First-principles data

Formula & Space group & Case & Functional & Remark & Result \\
\hline
CuFr5O2Se & P4/mmm, #123 & with the lattice vectors of Fr5CuO2Po & r2SCAN meta-GGA & - & frequency of the lowest Γ-point optical mode (negative values denote imaginary frequencies) 20.10 cm^-1 \\
quaternary Heusler SnNiCoMn & F-43m, #216 & (001) plane strained biaxially by -1% & AM05 & - & computed energy gap 0.00 eV \\
intermetallic MnFe3 & P63/mmc, #194 & - & DFT (PBEsol) & doubtful & frequency of the lowest Γ-point optical mode (negative values denote imaginary frequencies) 165.1 cm^-1 \\
V3PtN & Pm-3m & - & r2SCAN meta-GGA & - & formation energy from the elements -0.89 eV per atom \\
NaTlO2 & R3m & - & DFT (PBEsol) & - & C44 -2.74 GPa \\
ordered Nb2In0.5Ga0.5 & C2/m, #12 & - & AM05 & - & electronic DOS in a window of about ±0.2 eV centered on the Fermi energy 0.953 states/eV per atom \\
TiMo3S6Te2 & P3m1 & +3% biaxial strain in the (0001) plane & r2SCAN meta-GGA & - & electronic DOS in a window of about ±0.4 eV centered on the Fermi energy 0.234 states/eV per atom \\
NbMoSe2Te2 & P3m1 & - & vdW-DF & - & net magnetization 0.00 Bohr magnetons per atom \\
BaSrHgAs2 (barium strontium mercury arsenide) & Cmc21, #36 & - & DFT (PBEsol) & - & frequency of the lowest Γ-point optical mode (negative values denote imaginary frequencies) 48.40 cm^-1 \\
Ca2PtAuP2 & P-6m2 & - & HSE06 hybrid DFT & - & frequency of the lowest Γ-point optical mode (negative values denote imaginary frequencies) 54.84 cm^-1 \\
Ca4AsSbO & I4mm & +0.8% biaxial strain in the (100) plane & DFT (PBEsol) & without LO-TO splitting & maximum zone-center phonon frequency (no LO-TO splitting) 387 cm^-1 \\
NaCaLaCl6 (sodium calcium lanthanum chloride) & P3, #143 & - & SCAN & doubtful: it includes the strain energy of another functional's geometry & formation energy from the elements -2.64 eV per atom \\
BaMgS2 (barium magnesium sulfide) & Pnma, #62 & - & HSE06 hybrid DFT & - & computed energy gap 3.39 eV \\
Li2RbBN2 & I4/mmm, #139 & - & r2SCAN meta-GGA & - & density 3.072 g/cc; average nearest-neighbor distance ⟨d_NN⟩ 1.893 Å; cell parameter a 4.059 Å; c lattice constant 9.068 Å; avg. NN distance at the Rb site (22 neighbors) 3.070 Å \\
β-cristobalite-type GeO2 & I-42d, #122 & uniaxial [001] strain of +2.4% & PET-MAD-S 1.6+D3(BJ) (machine-learned potential) & - & elastic strain energy 0.950 meV/atom; σ (uniaxial, tension positive) 0.843 GPa \\
ordered Mg0.5Hg0.5Se0.75Te0.25 & R3m, #160 & (11-20) plane strained biaxially by +2% & r²SCANh & - & computed energy gap 0.74 eV \\